With DFT-PBEsol, we obtain for the band of the antisymmetric N-C stretch of CH3 bonded to N (mixed with the rock of CH3 bonded to N; one mode per cell) at the reacting site after the step N-H* + HfCp(NMe2)3 → N-Hf(C5H5)(NMe2)2* + HNMe2 on β-Si3N4(0001) with 6.0 NH2 and 6.0 NH per nm² (1.5 nm² cell) (remark: such values missed their lab check in r2SCAN+rVV10; the product may have lower forms) a harmonic vibrational wavenumber ν̃ of 1164 cm-1.
With B2GP-PLYP-D3(BJ)//ωB97X-D3(BJ), we obtain for gaseous Ni(dmap)2 (name: bis(1-dimethylamino-2-propoxo)nickel) (remark: not checked against measurements; spin-contaminated) an IE_v of 6.62 eV.
Calculations on Au on Si's site next to interstitial F in diamond cubic Si (Fd-3m) (net spin 1 μB at charge +1 and 2 μB at charge 0) with DFT-r2SCAN (remark: it has rearranged away from the named sites; the spin is unsure; such values missed their lab check) yield a relaxation energy in charge state +1, from the equilibrium geometry of charge state 0 of 0.06 eV, a mean number of phonons emitted (Huang–Rhys factor) on relaxing in charge state +1 from the charge 0 geometry of 5.6, an effective mode energy in charge state +1, one-dimensional +1/0 configuration coordinate of 11 meV, a relaxation energy in charge state 0, from the equilibrium geometry of charge state +1 of 0.07 eV, a mean number of phonons emitted (Huang–Rhys factor) on relaxing in charge state 0 from the charge +1 geometry of 7.7 and an effective mode energy in charge state 0, one-dimensional +1/0 configuration coordinate of 10 meV.
Calculations on the reaction O-H* + MoCl5 → O-MoCl4* + HCl at a full inhibitor layer of methanesulfonic acid (bound by MeSO3H + OH* → CH3SO3* + H2O; 3.6 per nm²), less one molecule per cell, on amorphous Al2O3 with 7.2 OH/nm² (1.11 nm² cell, gas at 10 Pa) with transition-state theory on r2SCAN+rVV10 (remark: not checked against measurements; one patch of a glass that a learned potential made; the slab has a lower form; with estimated vibrations) yield an Arrhenius activation energy Ea with the adsorbed state as initial state, T = 400 °C of 0.91 eV, a log10(ν / s⁻¹) of the reaction out of the adsorbed state at 400 °C of 13.2, a log10(k/s⁻¹) from the adsorbed state at 400 °C of 6.4 and a lg of the reactive collision probability at the surface at 400 °C of -2.5.
Calculations on the gas-phase reaction CoCp(CO)2 + Si(CH3)(OSiH3)3 → Co(CH3)(CO)2 + Si(OSiH3)3(cyclo[CHCHCHCHCH]) (second reactant: a molecular model of a methyl; surface modeled: a low-k organosilicate) with ωB97M-V//ωB97X-D3(BJ) (remark: not checked against measurements) yield an enthalpy of the singlet transition state for step 1 of 2 relative to the separated reactants at 298 K of 214.3 kJ mol⁻¹.
With transition-state theory on HSE06-D3(BJ)//r2SCAN+rVV10, we obtain for the reaction O-[C4H12NSi]* + Ru(EtCp)(dmpd) → O-Ru(EtCp)* + [C4H12NSi]dmpd (Ru(EtCp)(dmpd) = (2,4-dimethylpentadienyl)(ethylcyclopentadienyl)ruthenium) at a full inhibitor layer of bis(dimethylamino)dimethylsilane (bound by SiMe2(NMe2)2 + H* → SiC4H12N* + C2H7N; 2.1 per nm²), less one molecule per cell, on amorphous SiO2 with 4.1 OH/nm² (1.45 nm² cell, gas at 10 Pa) (remark: not checked against measurements; from a constrained structure, not a true saddle; one patch of a glass that a learned potential made; the reference layer relaxed to a lower form; the slab has a lower form; with estimated vibrations) a log10(k/s⁻¹) from the adsorbed state at 250 °C of -24.3.
With r2SCAN+rVV10//rev-vdW-DF2, we obtain for the CH3NCCH2_ads → CH3N_ads + CH2C_ads step on the Ru/Si-terminated surface of CsCl-type RuSi(110) (remark: not checked against measurements) a reaction energy for separately adsorbed reactants and products of -0.51 eV.
Calculations on aqueous Ge-H bond breaking on germanium (GeH(GeH3)2-H cluster) with HF as the etching species (3 further explicit waters, etchant at 1 mol/L, direct path with no adduct) with ωB97M-V/C-PCM//B3LYP-D4 (remark: this method missed its lab check) yield a relative Gibbs energy of the pre-reactive complex (25 °C, separated reactants as zero) of 43.6 kJ mol⁻¹, a ΔG(separated reactants → TS) at 25 °C for Ge–H rupture accompanied by Ge–F formation and 4 H transfers of 154.7 kJ mol⁻¹ and a relative free energy of the product complex (PC) at 25 °C, with the sum of the isolated reactants set to zero of 36.4 kJ mol⁻¹.
Calculations on an In atom (neighbours O at 2.05, 2.07, 2.10, 2.28 and 2.48 Å; nearest metal Zn at 3.26 Å; 3.89 Å from the defect) at an O vacancy (charge +1; the missing O was bonded to 1 Ga and 3 Zn; nearest metals Zn at 1.8 Å, Zn at 1.9 Å, Zn at 2.6 Å, Ga at 3.0 Å and In at 3.4 Å) in InGaZnO4 in the amorphous phase with LAK on r2SCAN geometries (remark: a learned potential made the glass; this form is never the stable one in HSE06) yield a s-orbital spin population in the atom's PAW sphere of 0.001 electrons, an α minus β p-electron population in the atom's PAW sphere of -0.001 electrons and a local d spin magnetization in the PAW sphere of 0.000 electrons.
Calculations on electron-impact ion-pair formation from gas-phase TaF(OH) giving Ta(OH)⁺ and F⁻ with r2SCAN-D4//ωB97X-D3(BJ) (remark: not checked against measurements; a ground state's spin is unsure) yield a 0 K thermochemical limit for the reaction of 10.34 eV.
Calculations on tetragonal P42/nmc HfO2 with Nd substituting 6.25% of the cation sites and charge-compensating vacancies on 1.56% of the O sites (clamped to the polar phase's (111) plane at 0% biaxial strain, in its own lowest orientation, one quasi-random Hf30Nd2O63 cell) with r2SCAN+rVV10 (remark: not checked against measurements; the tetragonal cell is distorted, and is tetragonal only on average) yield a mean optical dielectric constant of 4.71.
Calculations on the reaction BuCCH → C6H9* + H* (by C-H scission; BuCCH = 1-hexyne) on Mo (110), bare (1.12 nm² cell) with RPBE//r2SCAN+rVV10 (remark: not checked against measurements) yield an energy change of reaction from isolated reactants to adsorbed products of -2.85 eV.